PaMnKO5 (C2/c) / r2SCAN+U / CB effective mass m_e* at 20° from the a* direction: 2.0 m_e / electron effective mass along b: 8.8 m_e / conduction-band effective mass at 20° from the c axis: 11 m_e
GaSr3Sb3 (Cmce) / r2SCAN+rVV10 / electron effective mass along c: 0.37 m_e / electron effective mass along b: 0.40 m_e / electron effective mass along a: 0.56 m_e
AuCsBr2 (R-3m) / r2SCAN+rVV10 / electron eff. mass (ab plane): 0.86 m_e / electron effective mass along c: 0.51 m_e
C4H8Cd3N6O10S2 (P21/c) / r2SCAN+rVV10 / conduction-band effective mass at 6° from the c axis: 0.49 m_e / electron effective mass along b: 0.72 m_e / CB effective mass m_e* at 6° from the a* direction: 0.74 m_e